Computed values

[DFT (PBEsol)] hydroxylated (101) face of α-cristobalite SiO2 with 4.9 OH nm⁻² present as single silanols, band of the O-H stretch of hydrogen-bonded OH bonded to In and Si (one mode per cell) at the reacting site after the step O-H* + InMe3 → O-InMe2* + CH4, simulation cell of 1.6 nm² (remark: the product may have lower forms): mean length of the bonds involved in the stretch = 0.992 Å
[DFT (PBEsol)] Si(001)-(2×1):H surface (termination intact outside the sites involved), band of the B-Cl stretch of Cl bonded to B (mixed with the Si-B stretch of B bonded to two Cl and Si; one mode per cell) at the reacting site after the step BCl3(g) → BCl2* + Cl* (at the two atoms of one dimer (bare Si and bare Si)), simulation cell of 2.4 nm² (remark: the product may have lower forms): mean length of the bonds involved in the stretch = 1.749 Å